Relaxed structures from a DFT study of CoCp(CO)2 adsorbed on bare MgO(100)

They can include metastable forms and reference structures, such as a clean host or a free molecule. Learned potentials proposed many of the starting structures, and made any amorphous part.

A slab (C7CoH5Mg48O50), relaxed in r2SCAN+rVV10 with the first 32 atoms held:
111
Lattice="11.8655 0 0 0 11.8655 0 0 0 25" pbc="T T F"
O 1.464 1.476 5
O 4.431 1.476 5
O 7.397 1.476 5
O 10.364 1.476 5
Mg 2.948 2.96 5.04
Mg 5.915 2.96 5.04
Mg 8.881 2.96 5.04
Mg 11.847 2.96 5.04
O 1.464 4.442 5
O 4.431 4.442 5
O 7.397 4.442 5
O 10.364 4.442 5
Mg 2.948 5.926 5.04
Mg 5.915 5.926 5.04
Mg 8.881 5.926 5.04
Mg 11.847 5.926 5.04
O 1.464 7.408 5
O 4.431 7.408 5
O 7.397 7.408 5
O 10.364 7.408 5
Mg 2.948 8.892 5.04
Mg 5.915 8.892 5.04
Mg 8.881 8.892 5.04
Mg 11.847 8.892 5.04
O 1.464 10.375 5
O 4.431 10.375 5
O 7.397 10.375 5
O 10.364 10.375 5
Mg 2.948 11.859 5.04
Mg 5.915 11.859 5.04
Mg 8.881 11.859 5.04
Mg 11.847 11.859 5.04
Mg 1.464 1.474 7.116
Mg 4.433 1.475 7.116
Mg 7.397 1.476 7.118
Mg 10.362 1.474 7.116
O 2.946 2.958 7.118
O 5.914 2.958 7.12
O 8.882 2.958 7.119
O 11.846 2.959 7.118
Mg 1.467 4.445 7.118
Mg 4.434 4.449 7.126
Mg 7.395 4.445 7.122
Mg 10.361 4.442 7.116
O 2.945 5.923 7.128
O 5.915 5.924 7.128
O 8.884 5.925 7.12
O 11.846 5.924 7.119
Mg 1.471 7.411 7.126
Mg 4.43 7.408 7.133
Mg 7.394 7.407 7.122
Mg 10.363 7.41 7.117
O 2.947 8.893 7.127
O 5.916 8.893 7.118
O 8.882 8.893 7.118
O 11.845 8.891 7.12
Mg 1.467 10.373 7.122
Mg 4.429 10.372 7.122
Mg 7.397 10.375 7.118
Mg 10.364 10.375 7.118
O 2.947 11.862 7.119
O 5.915 11.86 7.118
O 8.881 11.858 7.12
O 11.845 11.86 7.119
O 1.464 1.479 9.245
O 4.431 1.477 9.245
O 7.397 1.475 9.242
O 10.363 1.475 9.24
Mg 2.954 2.954 9.182
Mg 5.917 2.96 9.195
Mg 8.878 2.959 9.197
Mg 11.839 2.951 9.185
O 1.456 4.433 9.248
O 4.426 4.433 9.244
O 7.405 4.436 9.233
O 10.367 4.442 9.245
Mg 2.952 5.93 9.228
Mg 5.926 5.925 9.243
Mg 8.878 5.926 9.198
Mg 11.842 5.931 9.183
O 1.455 7.405 9.244
O 4.435 7.413 9.242
O 7.406 7.415 9.233
O 10.364 7.409 9.245
Mg 2.948 8.905 9.242
Mg 5.915 8.893 9.194
Mg 8.879 8.892 9.197
Mg 11.848 8.895 9.195
O 1.458 10.383 9.232
O 4.437 10.384 9.232
O 7.399 10.377 9.241
O 10.363 10.375 9.242
Mg 2.948 11.856 9.198
Mg 5.914 11.857 9.196
Mg 8.879 11.857 9.198
Mg 11.847 11.856 9.197
H 1.404 4.338 11.445
O 5.838 5.93 11.706
O 2.955 8.841 11.699
C 4.759 6.018 12.108
C 3.032 7.762 12.104
C 1.708 4.681 12.427
Co 3.157 6.161 12.683
H 0.369 6.425 12.793
H 3.458 3.386 12.911
C 1.182 5.798 13.126
C 2.807 4.201 13.189
C 2.916 4.981 14.395
C 1.916 5.967 14.354
H 1.745 6.738 15.089
H 3.658 4.852 15.166

A slab (C7CoH5Mg48O50), relaxed in r2SCAN+rVV10 with the first 32 atoms held:
111
Lattice="11.8655 0 0 0 11.8655 0 0 0 25" pbc="T T F"
O 1.464 1.476 5
O 4.431 1.476 5
O 7.397 1.476 5
O 10.364 1.476 5
Mg 2.948 2.96 5.04
Mg 5.915 2.96 5.04
Mg 8.881 2.96 5.04
Mg 11.847 2.96 5.04
O 1.464 4.442 5
O 4.431 4.442 5
O 7.397 4.442 5
O 10.364 4.442 5
Mg 2.948 5.926 5.04
Mg 5.915 5.926 5.04
Mg 8.881 5.926 5.04
Mg 11.847 5.926 5.04
O 1.464 7.408 5
O 4.431 7.408 5
O 7.397 7.408 5
O 10.364 7.408 5
Mg 2.948 8.892 5.04
Mg 5.915 8.892 5.04
Mg 8.881 8.892 5.04
Mg 11.847 8.892 5.04
O 1.464 10.375 5
O 4.431 10.375 5
O 7.397 10.375 5
O 10.364 10.375 5
Mg 2.948 11.859 5.04
Mg 5.915 11.859 5.04
Mg 8.881 11.859 5.04
Mg 11.847 11.859 5.04
Mg 1.462 1.483 7.126
Mg 4.429 1.478 7.118
Mg 7.4 1.476 7.116
Mg 10.367 1.479 7.122
O 2.95 2.957 7.128
O 5.915 2.958 7.119
O 8.878 2.959 7.12
O 11.846 2.958 7.128
Mg 1.466 4.441 7.133
Mg 4.425 4.445 7.125
Mg 7.399 4.444 7.117
Mg 10.368 4.44 7.123
O 2.949 5.926 7.127
O 5.916 5.925 7.12
O 8.879 5.926 7.119
O 11.845 5.927 7.119
Mg 1.466 7.406 7.122
Mg 4.429 7.406 7.121
Mg 7.398 7.408 7.119
Mg 10.364 7.408 7.118
O 2.948 8.895 7.119
O 5.916 8.894 7.119
O 8.881 8.892 7.12
O 11.845 8.894 7.118
Mg 1.463 10.374 7.116
Mg 4.431 10.373 7.116
Mg 7.4 10.373 7.116
Mg 10.364 10.375 7.118
O 2.949 11.858 7.118
O 5.915 11.858 7.118
O 8.879 11.857 7.119
O 11.848 11.857 7.12
O 1.47 1.466 9.243
O 4.44 1.466 9.247
O 7.395 1.476 9.245
O 10.357 1.47 9.234
Mg 2.945 2.963 9.227
Mg 5.919 2.963 9.183
Mg 8.884 2.959 9.199
Mg 11.836 2.959 9.244
O 1.461 4.447 9.242
O 4.441 4.439 9.244
O 7.397 4.442 9.247
O 10.356 4.448 9.235
Mg 2.948 5.94 9.24
Mg 5.913 5.928 9.194
Mg 8.883 5.925 9.197
Mg 11.846 5.927 9.194
O 1.458 7.418 9.231
O 4.438 7.417 9.231
O 7.399 7.409 9.242
O 10.362 7.41 9.241
Mg 2.947 8.89 9.197
Mg 5.914 8.89 9.197
Mg 8.882 8.891 9.198
Mg 11.847 8.89 9.196
O 1.465 10.376 9.243
O 4.431 10.379 9.245
O 7.398 10.374 9.24
O 10.364 10.374 9.242
Mg 2.941 11.853 9.181
Mg 5.923 11.851 9.184
Mg 8.883 11.858 9.197
Mg 11.845 11.859 9.196
H 4.42 1.284 11.459
O 0.094 2.948 11.721
O 2.933 5.899 11.689
C 1.175 3.047 12.116
C 2.872 4.819 12.097
C 4.18 1.693 12.433
H 5.578 3.419 12.591
Co 2.777 3.219 12.682
C 4.775 2.835 13.018
H 2.438 0.476 13.117
C 3.121 1.292 13.297
C 4.123 3.107 14.275
C 3.109 2.149 14.451
H 4.357 3.922 14.94
H 2.42 2.089 15.278

A slab (C7CoH5Mg48O50), relaxed in r2SCAN+rVV10 with the first 32 atoms held:
111
Lattice="11.8655 0 0 0 11.8655 0 0 0 25" pbc="T T F"
O 1.464 1.476 5
O 4.431 1.476 5
O 7.397 1.476 5
O 10.364 1.476 5
Mg 2.948 2.96 5.04
Mg 5.915 2.96 5.04
Mg 8.881 2.96 5.04
Mg 11.847 2.96 5.04
O 1.464 4.442 5
O 4.431 4.442 5
O 7.397 4.442 5
O 10.364 4.442 5
Mg 2.948 5.926 5.04
Mg 5.915 5.926 5.04
Mg 8.881 5.926 5.04
Mg 11.847 5.926 5.04
O 1.464 7.408 5
O 4.431 7.408 5
O 7.397 7.408 5
O 10.364 7.408 5
Mg 2.948 8.892 5.04
Mg 5.915 8.892 5.04
Mg 8.881 8.892 5.04
Mg 11.847 8.892 5.04
O 1.464 10.375 5
O 4.431 10.375 5
O 7.397 10.375 5
O 10.364 10.375 5
Mg 2.948 11.859 5.04
Mg 5.915 11.859 5.04
Mg 8.881 11.859 5.04
Mg 11.847 11.859 5.04
Mg 1.465 1.473 7.118
Mg 4.432 1.473 7.119
Mg 7.397 1.474 7.12
Mg 10.363 1.474 7.119
O 2.948 2.959 7.12
O 5.915 2.96 7.122
O 8.882 2.961 7.123
O 11.847 2.961 7.123
Mg 1.463 4.444 7.12
Mg 4.433 4.443 7.117
Mg 7.397 4.443 7.12
Mg 10.366 4.445 7.122
O 2.95 5.921 7.117
O 5.915 5.925 7.122
O 8.88 5.923 7.121
O 11.845 5.92 7.123
Mg 1.467 7.412 7.119
Mg 4.429 7.415 7.123
Mg 7.398 7.412 7.122
Mg 10.363 7.41 7.119
O 2.95 8.893 7.124
O 5.915 8.892 7.122
O 8.879 8.892 7.121
O 11.845 8.893 7.113
Mg 1.468 10.372 7.122
Mg 4.428 10.371 7.125
Mg 7.398 10.374 7.122
Mg 10.362 10.375 7.118
O 2.948 11.86 7.121
O 5.915 11.859 7.121
O 8.88 11.861 7.12
O 11.847 11.862 7.118
O 1.466 1.477 9.242
O 4.432 1.476 9.241
O 7.397 1.477 9.242
O 10.364 1.478 9.242
Mg 2.953 2.953 9.191
Mg 5.915 2.958 9.2
Mg 8.878 2.955 9.198
Mg 11.848 2.951 9.194
O 4.43 4.441 9.245
O 7.399 4.443 9.246
Mg 2.953 5.933 9.183
Mg 5.914 5.928 9.2
Mg 8.878 5.932 9.194
Mg 11.85 5.944 9.215
O 1.464 7.405 9.211
O 4.433 7.404 9.242
O 7.398 7.408 9.245
O 10.361 7.409 9.227
Mg 2.946 8.894 9.248
Mg 5.913 8.893 9.204
Mg 8.884 8.896 9.218
Mg 11.845 8.894 9.184
O 1.458 10.378 9.236
O 4.433 10.377 9.242
O 7.398 10.376 9.242
O 10.366 10.378 9.228
Mg 2.947 11.854 9.202
Mg 5.914 11.856 9.202
Mg 8.882 11.855 9.201
Mg 11.847 11.854 9.199
O 1.469 4.439 9.255
O 10.364 4.442 9.265
H 1.525 4.622 11.604
H 10.735 4.705 11.705
O 2.45 8.643 11.83
C 1.585 7.964 12.183
O 10.08 8.819 12.198
C 10.938 8.076 12.396
C 0.945 4.963 12.451
C 11.406 5.011 12.499
Co 0.32 6.946 12.73
C 1.446 5.51 13.686
C 11.035 5.592 13.763
H 2.489 5.628 13.938
H 10.025 5.785 14.089
C 0.348 5.858 14.513
H 0.397 6.284 15.501

A slab (C7CoH5Mg48O50), relaxed in r2SCAN+rVV10 with the first 32 atoms held:
111
Lattice="11.8655 0 0 0 11.8655 0 0 0 25" pbc="T T F"
O 1.464 1.476 5
O 4.431 1.476 5
O 7.397 1.476 5
O 10.364 1.476 5
Mg 2.948 2.96 5.04
Mg 5.915 2.96 5.04
Mg 8.881 2.96 5.04
Mg 11.847 2.96 5.04
O 1.464 4.442 5
O 4.431 4.442 5
O 7.397 4.442 5
O 10.364 4.442 5
Mg 2.948 5.926 5.04
Mg 5.915 5.926 5.04
Mg 8.881 5.926 5.04
Mg 11.847 5.926 5.04
O 1.464 7.408 5
O 4.431 7.408 5
O 7.397 7.408 5
O 10.364 7.408 5
Mg 2.948 8.892 5.04
Mg 5.915 8.892 5.04
Mg 8.881 8.892 5.04
Mg 11.847 8.892 5.04
O 1.464 10.375 5
O 4.431 10.375 5
O 7.397 10.375 5
O 10.364 10.375 5
Mg 2.948 11.859 5.04
Mg 5.915 11.859 5.04
Mg 8.881 11.859 5.04
Mg 11.847 11.859 5.04
Mg 1.467 1.474 7.118
Mg 4.434 1.469 7.126
Mg 7.395 1.473 7.122
Mg 10.361 1.476 7.116
O 2.946 2.96 7.118
O 5.914 2.961 7.12
O 8.882 2.961 7.119
O 11.846 2.96 7.118
Mg 1.464 4.445 7.116
Mg 4.433 4.444 7.116
Mg 7.397 4.442 7.119
Mg 10.362 4.444 7.116
O 2.947 5.922 7.119
O 5.916 5.924 7.118
O 8.881 5.926 7.12
O 11.845 5.924 7.119
Mg 1.467 7.411 7.122
Mg 4.429 7.412 7.122
Mg 7.397 7.409 7.118
Mg 10.364 7.409 7.119
O 2.947 8.891 7.127
O 5.916 8.89 7.118
O 8.882 8.891 7.119
O 11.845 8.893 7.12
Mg 1.471 10.373 7.125
Mg 4.43 10.376 7.132
Mg 7.394 10.377 7.122
Mg 10.363 10.374 7.117
O 2.945 11.861 7.128
O 5.915 11.86 7.128
O 8.884 11.859 7.12
O 11.846 11.86 7.119
O 1.456 1.486 9.248
O 4.426 1.486 9.243
O 7.405 1.483 9.233
O 10.367 1.476 9.245
Mg 2.954 2.965 9.182
Mg 5.917 2.958 9.196
Mg 8.878 2.959 9.197
Mg 11.839 2.967 9.185
O 1.465 4.439 9.245
O 4.431 4.442 9.244
O 7.397 4.444 9.242
O 10.363 4.443 9.24
Mg 2.949 5.928 9.198
Mg 5.914 5.927 9.196
Mg 8.879 5.927 9.198
Mg 11.847 5.928 9.197
O 1.458 7.401 9.231
O 4.437 7.4 9.231
O 7.399 7.407 9.241
O 10.363 7.409 9.242
Mg 2.948 8.878 9.241
Mg 5.915 8.891 9.194
Mg 8.879 8.892 9.197
Mg 11.848 8.889 9.195
O 1.455 10.379 9.244
O 4.435 10.371 9.241
O 7.405 10.37 9.234
O 10.364 10.376 9.246
Mg 2.951 11.854 9.227
Mg 5.926 11.859 9.244
Mg 8.878 11.858 9.199
Mg 11.842 11.854 9.183
H 1.444 1.627 11.454
O 5.818 -0.001 11.714
O 2.964 8.926 11.692
C 3.031 10.005 12.099
C 4.738 11.769 12.113
C 1.711 1.244 12.432
H 0.34 11.369 12.673
Co 3.136 11.606 12.683
H 3.454 2.498 13.038
C 1.146 0.108 13.063
C 2.786 1.679 13.257
C 1.832 11.744 14.31
C 2.839 0.851 14.432
H 1.626 10.944 15.003
H 3.55 0.941 15.238

A slab (C7CoH5Mg48O50), relaxed in r2SCAN+rVV10 with the first 32 atoms held:
111
Lattice="11.8655 0 0 0 11.8655 0 0 0 25" pbc="T T F"
O 1.464 1.476 5
O 4.431 1.476 5
O 7.397 1.476 5
O 10.364 1.476 5
Mg 2.948 2.96 5.04
Mg 5.915 2.96 5.04
Mg 8.881 2.96 5.04
Mg 11.847 2.96 5.04
O 1.464 4.442 5
O 4.431 4.442 5
O 7.397 4.442 5
O 10.364 4.442 5
Mg 2.948 5.926 5.04
Mg 5.915 5.926 5.04
Mg 8.881 5.926 5.04
Mg 11.847 5.926 5.04
O 1.464 7.408 5
O 4.431 7.408 5
O 7.397 7.408 5
O 10.364 7.408 5
Mg 2.948 8.892 5.04
Mg 5.915 8.892 5.04
Mg 8.881 8.892 5.04
Mg 11.847 8.892 5.04
O 1.464 10.375 5
O 4.431 10.375 5
O 7.397 10.375 5
O 10.364 10.375 5
Mg 2.948 11.859 5.04
Mg 5.915 11.859 5.04
Mg 8.881 11.859 5.04
Mg 11.847 11.859 5.04
Mg 1.462 1.483 7.126
Mg 4.429 1.478 7.118
Mg 7.4 1.476 7.116
Mg 10.367 1.479 7.122
O 2.95 2.957 7.128
O 5.915 2.958 7.119
O 8.877 2.959 7.12
O 11.846 2.958 7.128
Mg 1.466 4.441 7.133
Mg 4.424 4.445 7.126
Mg 7.399 4.444 7.117
Mg 10.367 4.44 7.123
O 2.949 5.927 7.127
O 5.916 5.925 7.12
O 8.879 5.926 7.119
O 11.845 5.927 7.119
Mg 1.466 7.406 7.122
Mg 4.428 7.406 7.121
Mg 7.397 7.408 7.119
Mg 10.364 7.408 7.118
O 2.948 8.895 7.119
O 5.916 8.894 7.119
O 8.88 8.892 7.12
O 11.845 8.894 7.118
Mg 1.463 10.374 7.116
Mg 4.431 10.373 7.116
Mg 7.399 10.373 7.116
Mg 10.364 10.375 7.118
O 2.949 11.858 7.118
O 5.915 11.858 7.118
O 8.879 11.857 7.119
O 11.847 11.857 7.12
O 1.469 1.466 9.243
O 4.439 1.466 9.248
O 7.394 1.476 9.245
O 10.357 1.47 9.233
Mg 2.944 2.964 9.228
Mg 5.919 2.964 9.183
Mg 8.883 2.96 9.199
Mg 11.835 2.959 9.243
O 1.461 4.447 9.242
O 4.441 4.439 9.244
O 7.397 4.442 9.246
O 10.356 4.448 9.234
Mg 2.948 5.939 9.241
Mg 5.913 5.928 9.195
Mg 8.882 5.925 9.197
Mg 11.846 5.927 9.194
O 1.458 7.418 9.231
O 4.438 7.417 9.231
O 7.399 7.409 9.242
O 10.362 7.41 9.241
Mg 2.947 8.89 9.198
Mg 5.914 8.89 9.197
Mg 8.882 8.891 9.198
Mg 11.847 8.891 9.196
O 1.464 10.376 9.244
O 4.431 10.379 9.245
O 7.398 10.374 9.24
O 10.364 10.374 9.242
Mg 2.941 11.853 9.181
Mg 5.922 11.851 9.185
Mg 8.883 11.859 9.197
Mg 11.845 11.86 9.195
H 4.417 1.299 11.456
O 0.071 2.96 11.712
O 2.933 5.894 11.692
C 1.152 3.055 12.111
C 2.863 4.815 12.098
C 4.161 1.693 12.432
H 5.553 3.42 12.643
Co 2.753 3.214 12.682
C 4.744 2.828 13.046
H 2.409 0.464 13.066
C 3.088 1.278 13.271
C 4.07 3.078 14.296
C 3.055 2.117 14.438
H 4.291 3.883 14.979
H 2.35 2.043 15.251

A slab (C7CoH5Mg48O50), relaxed in r2SCAN+rVV10 with the first 32 atoms held:
111
Lattice="11.8655 0 0 0 11.8655 0 0 0 25" pbc="T T F"
O 1.464 1.476 5
O 4.431 1.476 5
O 7.397 1.476 5
O 10.364 1.476 5
Mg 2.948 2.96 5.04
Mg 5.915 2.96 5.04
Mg 8.881 2.96 5.04
Mg 11.847 2.96 5.04
O 1.464 4.442 5
O 4.431 4.442 5
O 7.397 4.442 5
O 10.364 4.442 5
Mg 2.948 5.926 5.04
Mg 5.915 5.926 5.04
Mg 8.881 5.926 5.04
Mg 11.847 5.926 5.04
O 1.464 7.408 5
O 4.431 7.408 5
O 7.397 7.408 5
O 10.364 7.408 5
Mg 2.948 8.892 5.04
Mg 5.915 8.892 5.04
Mg 8.881 8.892 5.04
Mg 11.847 8.892 5.04
O 1.464 10.375 5
O 4.431 10.375 5
O 7.397 10.375 5
O 10.364 10.375 5
Mg 2.948 11.859 5.04
Mg 5.915 11.859 5.04
Mg 8.881 11.859 5.04
Mg 11.847 11.859 5.04
Mg 1.464 1.475 7.133
Mg 4.427 1.474 7.122
Mg 7.396 1.478 7.117
Mg 10.37 1.479 7.126
O 2.949 2.961 7.118
O 5.916 2.96 7.119
O 8.879 2.959 7.119
O 11.846 2.96 7.127
Mg 1.463 4.439 7.122
Mg 4.431 4.442 7.118
Mg 7.397 4.442 7.118
Mg 10.366 4.44 7.122
O 2.949 5.928 7.118
O 5.914 5.926 7.12
O 8.879 5.927 7.119
O 11.847 5.929 7.119
Mg 1.466 7.407 7.116
Mg 4.431 7.409 7.118
Mg 7.395 7.407 7.116
Mg 10.364 7.407 7.116
O 2.947 8.89 7.12
O 5.916 8.891 7.119
O 8.88 8.891 7.118
O 11.845 8.891 7.118
Mg 1.467 10.382 7.126
Mg 4.428 10.378 7.122
Mg 7.395 10.375 7.116
Mg 10.366 10.377 7.118
O 2.949 11.857 7.128
O 5.917 11.858 7.12
O 8.88 11.857 7.118
O 11.844 11.856 7.128
O 1.468 1.48 9.242
O 4.439 1.481 9.235
O 7.398 1.476 9.246
O 10.354 1.472 9.244
Mg 2.949 2.961 9.194
Mg 5.912 2.959 9.197
Mg 8.882 2.962 9.194
Mg 11.847 2.973 9.241
O 4.433 4.444 9.241
O 7.396 4.442 9.242
O 1.471 4.451 9.231
O 10.357 4.451 9.231
Mg 2.947 5.924 9.196
Mg 5.913 5.924 9.198
Mg 8.881 5.923 9.197
Mg 11.848 5.923 9.198
O 1.465 7.409 9.243
O 4.431 7.408 9.242
O 7.396 7.408 9.24
O 10.364 7.412 9.245
Mg 2.95 8.893 9.195
Mg 5.911 8.892 9.197
Mg 8.872 8.884 9.184
Mg 11.854 8.886 9.182
O 1.459 10.366 9.243
O 4.438 10.369 9.233
O 7.4 10.375 9.244
O 10.355 10.366 9.247
Mg 2.959 11.858 9.244
Mg 5.911 11.859 9.198
Mg 8.876 11.863 9.182
Mg 11.85 11.863 9.228
H 10.346 10.215 11.459
O 11.864 2.932 11.689
O 2.841 11.847 11.719
C 1.76 0.081 12.116
C 0.061 1.853 12.097
C 10.603 10.61 12.435
H 9.227 0.485 12.638
Co 0.158 0.253 12.683
C 10.029 11.752 13.044
H 0.475 9.366 13.075
C 11.669 10.187 13.277
C 10.702 0.133 14.295
C 11.708 11.028 14.442
H 10.487 0.942 14.976
H 0.544 10.95 15.257
